## amorphous phase of In-Ga-Zn-O with 1:1:4 cation stoichiometry, H atom (neighbours Zn at 1.66 Å (which has 3 O), Zn at 1.83 Å (4 O); nearest O at 2.44 and 2.64 Å) at interstitial H (charge -1; as H on metal; nearest metals Zn at 1.7 Å, Zn at 1.8 Å, Zn at 2.4 Å, Zn at 2.6 Å and Zn at 2.6 Å)
LAK on r2SCAN geometries results
remark: such values missed their lab check, which had only other elements; a learned potential made the glass; usually not the lowest form at this charge; the sign means little, as η is near 1
quadrupole coupling C_Q of ²H: 0.034 MHz
field-gradient asymmetry η: 0.91

## non-crystalline InGaZnO4, H atom (neighbours Zn at 1.63 Å (which has 3 O), Ga at 1.68 Å (4 O); nearest O at 2.49 and 2.50 Å) at an O vacancy holding two H (charge 0; as two H on metals; the missing O was bonded to 2 Ga and 1 Zn; nearest metals Ga at 1.9 Å, Zn at 2.1 Å, Ga at 2.5 Å, Ga at 3.1 Å and Zn at 3.4 Å)
LAK on r2SCAN geometries results
remark: such values missed their lab check, which had only other elements; a learned potential made the glass
quadrupole coupling C_Q of ²H: 0.082 MHz
field-gradient asymmetry η: 0.34

## amorphous In-Zn-O with In:Zn = 1:3, H atom (neighbours Zn at 1.62 Å (which has 4 O), In at 1.96 Å (5 O); nearest O at 2.60 and 2.70 Å; H at 2.18 Å) at an O vacancy holding two H (charge 0; as two H on metals; the missing O was bonded to 1 In and 3 Zn; nearest metals Zn at 2.1 Å, Zn at 2.1 Å, Zn at 2.3 Å, In at 2.3 Å and Zn at 3.2 Å)
LAK on r2SCAN geometries results
remark: such values missed their lab check, which had only other elements; a learned potential made the glass
quadrupole coupling C_Q of ²H: 0.061 MHz
field-gradient asymmetry η: 0.48

## amorphous phase of In-Ga-Zn-O with 2:1:1 cation stoichiometry, H atom (of a hydroxyl; nearest O at 0.976 and 1.93 Å; its O has In at 2.07 Å (which has 5 O), Zn at 2.15 Å (4 O)) at an O vacancy holding two H (charge +2; as one H on metal and a hydroxyl; the missing O was bonded to 2 In and 2 Zn; nearest metals Zn at 1.9 Å, In at 2.2 Å, In at 2.2 Å, Zn at 2.6 Å and Zn at 3.5 Å)
LAK on r2SCAN geometries results
remark: such values missed their lab check, which had only other elements; a learned potential made the glass
quadrupole coupling C_Q of ²H: 0.259 MHz
field-gradient asymmetry η: 0.07

## amorphous In-Zn-O with In:Zn = 2:1, H atom (of a hydroxyl; nearest O at 0.978 and 2.14 Å; its O has In at 2.18 Å (which has 5 O), In at 2.30 Å (6 O), In at 2.63 Å (6 O)) at interstitial H (charge +1; as a hydroxyl; nearest metals Zn at 2.7 Å, In at 2.7 Å, In at 2.9 Å, Zn at 3.0 Å and In at 3.2 Å)
DFT-r2SCAN results
remark: such values missed their lab check, which had only other elements; a learned potential made the glass
quadrupole coupling C_Q of ²H: 0.260 MHz
field-gradient asymmetry η: 0.02

## amorphous In-Ga-O with In:Ga = 1:1, H atom (neighbours Ga at 1.63 Å (which has 3 O), Ga at 1.91 Å (4 O); nearest O at 2.45 and 2.70 Å) at an O vacancy holding two H (charge 0; as two H on metals; the missing O was bonded to 1 In and 2 Ga; nearest metals Ga at 1.9 Å, Ga at 2.0 Å, In at 2.2 Å, In at 3.2 Å and Ga at 3.2 Å)
DFT-r2SCAN results
remark: such values missed their lab check, which had only other elements; a learned potential made the glass
quadrupole coupling C_Q of ²H: 0.079 MHz
field-gradient asymmetry η: 0.09

## amorphous phase of In-Ga-Zn-O with 3:1:1 cation stoichiometry, H atom (of a hydroxyl; nearest O at 0.985 and 1.91 Å; its O has Zn at 2.12 Å (which has 4 O), In at 2.20 Å (5 O), In at 2.27 Å (4 O)) at interstitial H (charge -1; as a hydroxyl; nearest metals In at 2.5 Å, Zn at 2.7 Å, In at 2.7 Å, In at 2.8 Å and Zn at 3.1 Å)
DFT-r2SCAN results
remark: such values missed their lab check, which had only other elements; a learned potential made the glass; it may ionize in a larger cell; metals trap two of the electrons, and in HSE06 such forms are almost never as stable as charge +1
quadrupole coupling C_Q of ²H: 0.235 MHz
field-gradient asymmetry η: 0.02

## amorphous In-Ga-O with In:Ga = 3:1, H atom (neighbours In at 1.70 Å (which has 4 O), In at 2.03 Å (4 O); nearest O at 2.30 and 2.52 Å) at an O vacancy holding one H (charge -1; as H on metal; the missing O was bonded to 4 In; nearest metals Ga at 1.6 Å, In at 2.2 Å, In at 2.3 Å, In at 2.6 Å and In at 3.7 Å)
DFT-r2SCAN results
remark: such values missed their lab check, which had only other elements; a learned potential made the glass; it may ionize in a larger cell; metals trap two of the electrons, and in HSE06 such forms are almost never as stable as charge +1
quadrupole coupling C_Q of ²H: 0.083 MHz
field-gradient asymmetry η: 0.14

## amorphous In-Ga-Zn oxide (In:Ga:Zn = 1:3:2), H atom (neighbours Ga at 1.58 Å (which has 3 O); nearest O at 2.57 and 2.67 Å) at an O vacancy holding one H (charge -1; as H on metal; the missing O was bonded to 2 In and 1 Ga; nearest metals In at 1.4 Å, In at 1.8 Å, Ga at 2.3 Å, Zn at 3.4 Å and Zn at 3.4 Å)
HSE06 on r2SCAN geometries results
remark: such values missed their lab check, which had only other elements; a learned potential made the glass; metals trap two of the electrons, and in HSE06 such forms are almost never as stable as charge +1
quadrupole coupling C_Q of ²H: 0.071 MHz
field-gradient asymmetry η: 0.05

## amorphous phase of In-Ga-Zn-O with 1:3:6 cation stoichiometry, H atom (neighbours Zn at 1.65 Å (which has 3 O), In at 1.92 Å (5 O); nearest O at 2.50 and 2.55 Å) at an O vacancy holding one H (charge -1; as H on metal; the missing O was bonded to 1 In, 2 Ga and 1 Zn; nearest metals Ga at 1.7 Å, Ga at 1.7 Å, Zn at 1.9 Å, In at 2.6 Å and Ga at 3.2 Å)
LAK on r2SCAN geometries results
remark: such values missed their lab check, which had only other elements; a learned potential made the glass; metals trap two of the electrons, and in HSE06 such forms are almost never as stable as charge +1
quadrupole coupling C_Q of ²H: 0.080 MHz
field-gradient asymmetry η: 0.09

## amorphous phase of In-Ga-Zn-O with 5:1:3 cation stoichiometry, H atom (of a hydroxyl; nearest O at 1.000 and 1.63 Å; its O has In at 2.21 Å (which has 6 O), In at 2.25 Å (5 O), In at 2.37 Å (6 O)) at interstitial H (charge +1; as a hydroxyl; nearest metals Zn at 2.3 Å, In at 2.6 Å, In at 2.7 Å, In at 2.8 Å and In at 2.9 Å)
LAK on r2SCAN geometries results
remark: such values missed their lab check, which had only other elements; a learned potential made the glass
quadrupole coupling C_Q of ²H: 0.190 MHz
field-gradient asymmetry η: 0.05

## non-crystalline In2O3, H atom (neighbours In at 1.82 Å (which has 5 O), In at 2.03 Å (5 O); nearest O at 2.73 and 2.78 Å) at interstitial H (charge -1; as H on metal; nearest metals In at 1.8 Å, In at 2.0 Å, In at 3.1 Å, In at 3.4 Å and In at 3.4 Å)
LAK on r2SCAN geometries results
remark: such values missed their lab check, which had only other elements; a learned potential made the glass; usually not the lowest form at this charge; includes a lasting rearrangement of the glass
quadrupole coupling C_Q of ²H: 0.070 MHz
field-gradient asymmetry η: 0.06